Calculated properties

HSE06 hybrid DFT gives near-interface O vacancy in Al2O3/GaN(0001) (Al2O3/GaN interface #2 (N-polar, (000-1)), 3.2 Å on the amorphous Al2O3 side, bonded to 3 Al) (remark: one site in one model; the glass itself may hold the carrier; includes a wider rearrangement of the stack; not converged with the cell's size; a lower structure may be missing; this method missed its lab check; includes rebonding) a vertical trap level above E_V of GaN, charge state +1 → +2 of 0.93 eV, a reorganisation energy released in charge state +2 after vertical charge transition from +1 of 1.86 eV and an offset ΔQ of the potential energy minima in the configuration coordinate diagram, +2/+1 of 14.0 amu^½ Å.
HSE06 hybrid DFT gives H_i near the interface of Al0.25Ga0.75N grown pseudomorphically on GaN(0001) (interface 2: Al0.25Ga0.75N on the (000-1) N-terminated face of GaN, site 2.5 Å into the GaN, bonded to 1 N at q = +1, to 3 Ga at q = -1) (remark: one site in one model; one charge is only metastable; this method missed its lab check; includes rebonding) a vertical trap level above E_V of GaN, charge state 0 → +1 of 0.02 eV, a reorganisation energy released in charge state +1 after vertical charge transition from 0 of 3.70 eV and an offset ΔQ of the potential energy minima in the configuration coordinate diagram, +1/0 of 7.0 amu^½ Å.
HSE06 hybrid DFT predicts that H_i near the interface of Al0.5Ga0.5N grown pseudomorphically on GaN(0001) (2.4 Å into the Al0.5Ga0.5N from interface 1, the Ga face, (0001), of GaN against Al0.5Ga0.5N, bonded to 1 N at charge +1, bonded to 2 Al + 1 Ga at charge -1) (remark: one site in one model; a metastable level; this method missed its lab check) has a vertical trap level above E_V of GaN, charge state 0 → -1 of 3.11 eV, a reorganisation energy released in charge state -1 after vertical charge transition from 0 of 1.21 eV, a vertical trap level above E_V of GaN, charge state -1 → 0 of 0.87 eV, a reorganisation energy released in charge state 0 after vertical charge transition from -1 of 1.04 eV and an offset ΔQ of the potential energy minima in the configuration coordinate diagram, 0/-1 of 1.8 amu^½ Å.
HSE06 hybrid DFT gives interstitial H near the interface of Si3N4 on the polar faces of GaN (2.5 Å into the amorphous Si3N4 from interface 2, the N face, (000-1), of GaN against Si3N4, bonded to 1 N at charge +1, bonded to 1 Si at charge -1) (remark: one site in one model; a metastable level; the H stays a proton, with its electrons on the stack's own atoms; its depth differs with its charge; this method missed its lab check; includes rebonding) a vertical trap level above E_V of GaN, charge state -1 → 0 of 0.67 eV, a reorganisation energy released in charge state 0 after vertical charge transition from -1 of 1.83 eV and an offset ΔQ of the potential energy minima in the configuration coordinate diagram, 0/-1 of 10.1 amu^½ Å.
HSE06 hybrid DFT predicts that a Ga dangling bond back-bonded to three N atoms near the SiO2/GaN(1-100) interface (distance from interface 2 into the GaN: 0.7 Å) (remark: one site in one model; this method failed its lab check on Si and SiC) has a vertical trap level above E_V of GaN, charge state +1 → 0 of 3.75 eV, a reorganisation energy released in charge state 0 after vertical charge transition from +1 of 0.84 eV, a vertical trap level above E_V of GaN, charge state 0 → +1 of 1.80 eV, a reorganisation energy released in charge state +1 after vertical charge transition from 0 of 1.11 eV and an offset ΔQ of the potential energy minima in the configuration coordinate diagram, +1/0 of 3.6 amu^½ Å.